{"compound": "Ru2GeAs", "space_group": "Pmc2_1", "method": "DFT-r2SCAN", "4s orbital population per As atom (occupied states)": 1.5, "occupied As 4s band centre relative to E_F [eV]": -12.16, "4p orbital population per As atom (occupied states)": 3.3, "occupied As 4p band centre relative to E_F [eV]": -4.69}